## reidite-type hafnium silicate
r2SCAN+rVV10 results
B0: 263 GPa

## GaCo4Fe7 (No. 2)
DFT-r2SCAN results
B0: 183 GPa

## Ba3Lu2O6 (Cmce)
DFT-r2SCAN results
B0: 95 GPa

## Sc2TeS (R3m)
DFT-r2SCAN results
B0: 86 GPa